DFT results

We ran transition-state theory on RPBE on a single Al adatom at a close-packed step of Ni(100) (remark: the same calculation in r2SCAN+rVV10 missed its lab check on barriers) and found that its step-edge diffusion hop rate per path along the lower side of the step at 25 °C is 850000 s⁻¹, its step-edge diffusion hop rate per path along the lower side of the step at 100 °C is 2e+07 s⁻¹, its step-edge diffusion hop rate per path along the lower side of the step at 250 °C is 7.2e+08 s⁻¹ and its step-edge diffusion hop rate per path along the lower side of the step at 400 °C is 5.3e+09 s⁻¹.